According to r2SCAN+U, triclinic CoCdBi$_2$O$_6$ [P1] has a mean Bader basin volume (Bi) of 15.5 Å³, a mean Bader basin volume (Cd) of 14.9 Å³, a mean Bader basin volume (Co) of 9.6 Å³ and a mean Bader basin volume (O) of 13.5 Å³.